DFT results

At the r2SCAN level, WC-type niobium(III) nitride (space group P-6m2) (sheared by +3.6% between the [11-20] and [0001] axes) (remark: without LO-TO splitting) shows a maximum zone-center phonon frequency (no LO-TO splitting) of 570 cm-1.
According to LDA, LuAl (space group Pm-3m) (remark: without LO-TO splitting) has a maximum zone-center phonon frequency (no LO-TO splitting) of 246 cm-1.
At the PBEsol level, hexagonal trilithium phosphide (space group P63/mmc) (remark: without LO-TO splitting) shows a maximum zone-center phonon frequency (no LO-TO splitting) of 489 cm-1.
According to PET-OMAD-S (machine-learned potential), Hf2GaSb3 (space group P-4m2) (remark: without LO-TO splitting) has a maximum zone-center phonon frequency (no LO-TO splitting) of 197 cm-1.
According to HSE06, Cs4SiGeS6 (space group Cm) (at 4 gigapascals) (remark: without LO-TO splitting) has a maximum zone-center phonon frequency (no LO-TO splitting) of 610 cm-1.
At the PBEsol level, K6O2Te (space group P-31m) (with the lattice vectors of K6O2Se) (remark: without LO-TO splitting) shows a maximum zone-center phonon frequency (no LO-TO splitting) of 319 cm-1.
At the HSEsol level, SrPtZnAl2 (space group I4mm) (remark: without LO-TO splitting) shows a maximum zone-center phonon frequency (no LO-TO splitting) of 305 cm-1.
According to SevenNet-l3i5 (machine-learned potential), B2CS (space group I-42d) (remark: without LO-TO splitting) has a maximum zone-center phonon frequency (no LO-TO splitting) of 909 cm-1.
According to PET-MAD-S 1.6 (machine-learned potential), BePb2SnTe4 (space group P2/m) (remark: without LO-TO splitting) has a maximum zone-center phonon frequency (no LO-TO splitting) of 166 cm-1.
At the HSE06+D3(BJ) level, As2OSeS (space group P1) ((010) plane strained biaxially by -1.6%) (remark: without LO-TO splitting) shows a maximum zone-center phonon frequency (no LO-TO splitting) of 758 cm-1.
At the r2SCAN level, Ni3As2O8 (space group P-1) (remark: without LO-TO splitting) shows a maximum zone-center phonon frequency (no LO-TO splitting) of 866 cm-1.
According to PET-MAD-S 1.6 (machine-learned potential), CaY2Au3 (space group P4/mmm) (remark: without LO-TO splitting) has a maximum zone-center phonon frequency (no LO-TO splitting) of 183 cm-1.